Compound & Symmetry & System & Theory & Calculated band gap [eV] & lab value \\
\hline
tetragonal CdSn3Se4 & No. 123 & - & HSE03 & 0.0 & - \\
rutile tin dioxide & - & +1.6% strain along the [110] axis, no transverse cell relaxation & HISS & 4.2 & unstrained SnO2 (rutile, P42/mnm): band gap = 3.5 eV \\
trigonal TiV3C2P2 & No. 156 & - & optPBE-vdW & 0.0 & - \\
cubic SrAlO3 & No. 221 & +1.5% shear deformation between [110] and [001] & HSE06 & 0.0 & - \\
BeCd5Se2Te4 & P3m1 & - & TM & 0.5 & - \\
rhombohedral yttrium(III) selenide & No. 167 & - & MS2 & 2.3 & - \\
orthorhombic Co6Zn3Si2Ge & No. 65 & - & r²SCAN+SOC & 0.0 & - \\
monoclinic ordered Sn0.5Ge0.25Si0.25 & No. 5 & -1.2% uniaxial strain parallel to [100] & HSE06 & 0.5 & - \\
tetragonal lead titanate & No. 99 & - & DD-RSH-CAM & 4.1 & - \\
tetragonal InGa2P3 & No. 119 & (001) in-plane biaxial strain of -2.4% & r2SCAN & 1.6 & - \\
monoclinic ordered HgTeSe1.5S0.5 & No. 8 & (001) in-plane biaxial strain of +0.75% & HSE06+D3(BJ) & 0.9 & - \\
monoclinic CaBi2O4 & No. 12 & - & HSE06 & 2.9 & - \\